DFT results

DFT-r2SCAN gives Pt substituting for Au in Nb3Au in Pm-3n (1 in 8) a near-Fermi-level density of states (DOS, window half-width ≈ 0.4 eV) of 1.089 states/eV per atom.
DFT-PBEsol gives the (001) surface of AuBe in P213 (7.0 Å film) a near-Fermi-level density of states (DOS, window half-width ≈ 0.2 eV) of 0.309 states/eV per atom.
AM05 gives titanium rhenium germanide (TiReGe) in P31m a near-Fermi-level density of states (DOS, window half-width ≈ 0.4 eV) of 0.308 states/eV per atom.
DFT-PBEsol gives nitrogen on the oxygen site (NO) in alpha-quartz germanium dioxide in P3₁21 (1 in 18) a lattice parameter along the a axis of 4.970 Å, a length of lattice vector c of 5.686 Å, a mean distance between the dopant and its 2 nearest neighbours of 1.839 Å and an atomic volume change ΔΩ/Ω0 of 0.177 %.